* Ca3Al2Hf2SiO12 (I41/acd), site: Ca2: r²SCAN+U ΔSCF, scaled to measurement predicted lowest Ce³⁺ 4f → 5d excitation energy 2.97 eV
* β-Ca2SiO4, site: Ca1: r²SCAN+U ΔSCF, scaled to measurement predicted lowest Ce³⁺ 4f → 5d excitation energy 3.87 eV
* NaBaLaSiO5 (#46): r²SCAN+U ΔSCF, scaled to measurement predicted lowest Ce³⁺ 4f → 5d excitation energy 2.87 eV
* LiSrYMg3N4 (#12): r²SCAN+U ΔSCF, scaled to measurement predicted lowest Ce³⁺ 4f → 5d excitation energy 1.61 eV